Within r²SCAN ΔSCF on r²SCAN+rVV10 geometries, a C atom (in C3NiO3; bonded to O and Ni; one of 3 alike) of the adsorbed product of the step Ni(CO)4 → Ni(CO)3* + CO on α-cristobalite SiO2(101) with 4.9 single silanols per nm² (coverage 0.61 per nm²) (remark: not checked against measurements; the product may have lower forms; less sure, as electrons probably drifted into a level that the hole pulls down) is found to have a XPS chemical shift of C 1s vs. C bonded to O and Ni in the free Ni(CO)4 molecule of -1.12 eV and a ΔE_final C 1s vs. C bonded to O and Ni in Ni(CO)4 vapour of -0.76 eV.
Within harmonic transition-state theory on RPBE//rev-vdW-DF2, the cleavage of SiCl4* into SiCl3* and Cl* on the (100) face of Co/Si-terminated CoSi predosed with 1.3 iPr-amd per square nanometre (1.56 nm² cell, iPr-amd: N,N'-diisopropylacetamidinate) (remark: any barrier to entering the layer is left out; DFT didn't follow the whole path; may be too fast, as any rise to the separated fragments isn't counted) is found to have a decadic logarithm of the reactive sticking coefficient at 300 °C in the absence of blocking by the layer of -21.6.
the reaction Ni(iPr-amd)2* → Ni(iPr-amd)* + iPr-amd* on Al/Ni-terminated NiAl(110) precovered with 21.9 Ni per nm² (1.64 nm² cell, iPr-amd: N,N'-diisopropylacetamidinate) was studied in harmonic transition-state theory on optB88-vdW//rev-vdW-DF2 (remark: the same calculation in rev-vdW-DF2 missed its lab check on clean surfaces' barriers; the barrier may be far too high, as the path may not begin at the reactant's lowest pose; the surface itself rearranges; the program warned about an electronic state; may be too fast, as any rise to the separated fragments isn't counted), where its base-10 logarithm of the forward reaction rate constant in s⁻¹ at 200 °C equals 6.2, its base-10 logarithm of the forward reaction rate constant in s⁻¹ at 300 °C equals 7.2, its base-10 logarithm of the forward reaction rate constant in s⁻¹ at 400 °C equals 8.0 and its log10 of the fraction of gas-phase collisions with the surface that lead to reaction at 300 °C equals 0.0.
Within one-shot HSE06 on r²SCAN+rVV10 orbitals and geometries, a vacuum-separated HfO2 (011) slab containing 4 cation planes and constructed from the non-centrosymmetric orthorhombic structure (space group Pca2_1) (polar direction [001], 1×2 periodicity, 1 O²⁻ relocated per 74 Å² cell (negative face → positive face, by as-cleaved polarity)) (remark: not checked against measurements; the film left that phase as it relaxed, and what it became depends on the search; the bare film is only metastable) is found to have a reaction energy ΔEr for placing charges on the bare slab's two surfaces (per pair, exothermic if negative) of -2.711 eV.
The N-S pair (NO–SO) in wurtzite ZnO in P63mc (charge +2, spin 1/2, about C1 symmetry, nucleus: Zn with 2 O at 1.85 to 1.86 Å, 1 N at 2.07 Å and 1 S at 2.38 Å, 2.07 Å from the atom with the most spin) was studied in DD-PBE0 on HSE06 geometries (remark: the isotropic part lacks core polarization), where its ⁶⁷Zn Fermi contact parameter a equals -7.86 MHz and its axial hyperfine parameter b(⁶⁷Zn) (where A∥ = a + 2b) equals 5.63 MHz.
Within r2SCAN meta-GGA, an O atom (bonded to 4 In; 3.24 Å from the defect) at interstitial H (charge -1; as H on metal; nearest metals In at 1.8 Å, In at 1.9 Å, In at 3.0 Å, In at 3.1 Å and In at 3.1 Å) in amorphous indium gallium oxide with an atomic In:Ga ratio of 3:1 (remark: not checked against measurements; a learned potential made the glass; usually not the lowest form at this charge; without the cell's charged background, about 0.2 eV higher per unit of positive charge; with the core hole its sign may differ) is found to have an initial-state O 1s core-level binding energy shift relative to the O average in the defect-free film of 0.41 eV and an initial-state contribution to the O 1s binding energy shift, referenced to the same atom with no defect present of -0.05 eV.
Within DFT (PBEsol), Mo diffusion along the (11-22)[1-100] symmetric tilt grain boundary in hcp Ru (remark: the same calculation in r2SCAN missed its lab check) is found to have an activation energy for diffusion along [1-100] (including any defect formation energy) of 4.57 eV, an activation energy for diffusion along [11-2-3] (including any defect formation energy) of 3.81 eV, an activation energy in the easiest direction minus the bulk value of -1.74 eV and an activation energy in the easiest direction minus the bulk value, plus the segregation energy of -1.91 eV.
Within r²SCAN with a full core hole, an O atom (neighbours In at 2.11 Å (which has 5 O), In at 2.20 Å (5 O), In at 2.21 Å (5 O), In at 2.30 Å (4 O); 2.7 Å from the defect) at an O vacancy (charge 0; the missing O was bonded to 4 In; nearest metals In at 1.5 Å, In at 1.9 Å, In at 2.4 Å, In at 2.6 Å and In at 3.7 Å) in amorphous indium gallium zinc oxide with an atomic ratio of In:Ga:Zn = 10:1:1 (broadened by 1 eV, energy scale aligned to the experimental peak of ZnO) (remark: such values missed their lab check; a learned potential made the glass; includes a lasting rearrangement of the glass) is found to have an onset energy of the oxygen K-edge NEXAFS spectrum at the 0.25 Mb level of 531.38 eV, an E_centroid (O K-edge XAS, 528–548 eV) of 538.08 eV, an O K-edge XANES peak energy (peak 1 of 2) of 533.1 eV and an O K-edge XAS peak position (peak 2 of 2) of 536.5 eV.